{"formula": "near-interface O vacancy with 2 N substituted for 2 O beside it, for amorphous Al2O3 on amorphous InGaZnO4", "case": "in the amorphous InGaZnO4, 0.2 Å away from interface 1", "xc": "HISS", "remark": "one site in one model; involves a charge at which two N have bonded as N2 or its anion; the defect moves or rebonds away from this site; includes a wider rearrangement of the stack; an unsure charge correction; the same calculation in HSE06 missed its lab check", "(+3/0) charge transition level above the a-InGaZnO4 VBM [eV]": 3.27}
{"formula": "C on O's site near the interface of amorphous SiO2 on amorphous InGaZnO4 (model 2)", "case": "in the amorphous SiO2, 1.7 Å away from interface 1", "xc": "TASK", "remark": "one site in one model; a metastable level in HSE06; includes a wider rearrangement of the stack; the same calculation in HSE06 missed its lab check", "(+2/+1) charge transition level above the a-InGaZnO4 VBM [eV]": 1.00}